Simulation summary

γ-AgI (100)/cubic CdTe (100), coincidence cell 2; r2SCAN+rVV10; work of separation 0.99 J/m²; shortest distance across 2.72 Å; interface dipole 0.36 eV
rhombohedral PdCoO2 (0001)/rhombohedral YOF (0001); r2SCAN+rVV10; shortest distance across 2.14 Å; interface dipole 0.73 eV